Computed values

Within PBE0-D3(BJ)/SMD//B3LYP-D4 with 12 explicit outer waters, the uptake of one H₂O molecule by [B(OH)₃](aq) yielding [B(OH)₄]⁻(aq) plus H⁺(aq) (remark: the same calculation in ωB97M-V/SMD missed its lab check; the method's mean absolute error on like measurements is 2.2 log units) is found to have a pKa at 25 °C of 7.8.